First-principles data

formula & symmetry & system & theory & remark & equilibrium activation energy for diffusion by the V vacancy mechanism, relative to its most stable site (V-rich limit) [eV] & equilibrium activation energy Q for diffusion via V vacancies in the N-rich limit, measured from its lowest-energy site [eV] \\
\hline
hexagonal VN & P-6m2, no. 187 & titanium impurity atoms dissolved, element-rich limits at μ_i = μ_i(pure element) or where a vacancy formation energy reaches zero, other compounds neglected & RPBE on r2SCAN geometries & the same calculation in r2SCAN missed its lab check & 6.15 & 4.20 \\